{"formula": "homogeneous gas-phase protolytic reaction between GaF3 and HCl producing GaClF2 and HF", "xc": "PBE0-D3(BJ)//ωB97X-D3(BJ)", "remark": "the same calculation in ωB97M-V missed its lab check on activation energies; the saddle lies below the separated products", "ΔH‡ (298 K, singlet path, vs. separated reactants) [kJ mol⁻¹]": -41.8}
{"formula": "Ru(EtCp) adsorbed on Ru/Si-terminated CsCl-type RuSi(110)", "xc": "rev-vdW-DF2", "net QTAIM charge on the adsorbate [e]": -0.08, "change in work function due to adsorption of one adsorbate per 0.97 nm² [eV]": -1.11, "maximum harmonic vibrational wavenumber of the adsorbate [cm⁻¹]": 3147}
{"formula": "indium zinc oxide (amorphous, 1 In per 2 Zn)", "case": "O atom (bonded to 3 In and 1 Zn; 3.45 Å from the defect) at interstitial H (charge -1; as a hydroxyl; nearest metals Zn at 2.3 Å, Zn at 2.6 Å, Zn at 2.6 Å, Zn at 2.6 Å and Zn at 2.7 Å)", "xc": "LAK on r2SCAN geometries", "remark": "such values missed their lab check; a learned potential made the glass; it may ionize in a larger cell; metals trap two of the electrons, and in HSE06 such forms are almost never as stable as charge +1", "C_Q (e²qQ/h) of ¹⁷O [MHz]": 2.24}
{"formula": "4-methylamino-3-penten-2-one adsorbed on bare Cu(111)", "case": "coverage 1.14 per nm², intact", "xc": "vdW-DF2", "remark": "the same calculation in r2SCAN+rVV10 missed its lab check", "adsorption energy (negative if bound) [eV]": -0.70}